DFT results

- Sm5Ga2Bi in I4/mcm: r2SCAN average volume per atom 29 A^3/atom
- Ta2Ni3Ga in P63/mmc: r2SCAN+rVV10 D_calc 12.85 g/cm3, energy relative to competing phases 28 meV atom⁻¹, cohesion energy 6.09 eV/atom, DOS at the Fermi level 0.99 per eV per atom
- Zr5Bi in C2/m: r2SCAN calculated electronic band gap 0.0 eV
- AgMgInSe3 in C2221: HSE06 net magnetization 0.0 Bohr magnetons per atom
- Ba12Sr4Ti15SiO48 in Cm: r2SCANh calculated electronic band gap 3.1 eV
- Hf3SnO8 in P-1: r2SCAN D_calc 9.31 g/cm3, energy relative to competing phases 41 meV atom⁻¹, cohesion energy 7.03 eV/atom
- Na3AgSe2 in Ibam: r2SCAN D_calc 3.78 g/cm3, energy relative to competing phases 43 meV atom⁻¹, cohesion energy 2.82 eV/atom
- LaZrPt in Pnma, (010) surface plane: r2SCAN specific surface energy 1.3 J/m^2
- Ce4Pd3Sb8 in P-4m2, (102) surface plane: r2SCAN specific surface energy 0.8 J/m^2
- MnCoAl2 in P4/mmm, transition: Curie: r2SCAN energy cost of spin disorder 75 meV per spin, ratio of spin-disordered to spin-ordered local moment magnitude 101 %, pressure of the spin-disordered paramagnetic state relative to the magnetically ordered state 1.3 GPa
- Zr5Sb3P in P63/mcm: r2SCAN net magnetization 0.0 Bohr magnetons per atom
- TlUF6 in Fm-3m, (100) surface plane: the study of adsorption in HSE06 (starting from r2SCAN+rVV10's structures) ΔE_ads(CO) at the HSE06 level -0.05 eV
- Li9SrPd3 in C2/m, (021) surface plane: r2SCAN+rVV10 specific surface energy 0.7 J/m^2
- AgZnGaTe3 in Cm: HSE06 calculated electronic band gap 0.9 eV
- Ca3CrN4 in Pmn21: HSE06 average volume per atom 15 A^3/atom
- ordered W0.5Mo0.5Si2 in P4/mmm: r2SCAN D_calc 8.11 g/cm3, energy relative to competing phases 0 meV atom⁻¹, cohesion energy 5.76 eV/atom, DOS at the Fermi level 0.07 per eV per atom